Calculated properties

* Ti5WRu4 intermetallic (space group No. 123): optPBE-vdW density of states within about 0.4 eV of the Fermi level 0.513 states/eV per atom
* BaSr4Ca intermetallic (space group No. 123), (110) slab, 13.3 Å film: r²SCAN+SOC density of states within about 0.2 eV of the Fermi level 1.385 states/eV per atom